Computed values

Compound  Space group  Case  Theory  Remark  EA [eV]
monoclinic PbCuF4  C2/m  (010) slab, 5.7 Å thin film  hybrid DFT (HSE06)  doubtful: the cells may differ in a second way, such as a distortion that only some of them made, so their differences needn't come from the stated change  4.28
tetragonal BaLaNiRuO6  I-4  (100) slab, 5.5 Å thin film  DFT (r2SCAN)  doubtful: the run may have ended in a false, metastable or unconverged electronic or spin state  4.04
CdZnSSe  Pmn21  (100) surface, 8.1 Å film  DFT (PBEsol)  -  4.02
monoclinic Pb3S2I2  C2/m  (001) slab, 16.2 Å thin film  hybrid DFT (HSE06)  -  3.71
CsVS3  -  (100)-oriented slab, thickness ≈ 10 Å, indices referred to the ordered cell, Se substituted for the outermost S  DFT (LDA)  -  4.29
CsCNSe  Pnma  (100) surface, 12.1 Å film  BLYP  -  1.43
BiSb2GaSe6  -  nanosheet  DFT (LDA)  -  5.04
trigonal CsNaPH  P3m1  (11-20) slab, 20.3 Å thin film  DFT (r2SCAN)  -  1.74
CaMgCu2P2  P-3m1  (11-20) surface, 7.9 Å film  DFT (LDA)  -  3.56
cubic IrPTe  P2_13  (001) slab, 15.1 Å thin film  hybrid DFT (HSE06)  -  4.39
rhombohedral Li4BaAs2  R-3m  (11-20) slab, 11.1 Å thin film  mBEEF  -  2.50
SrPb4Se5  Immm  (010) surface, 6.1 Å film  HSEsol  -  2.95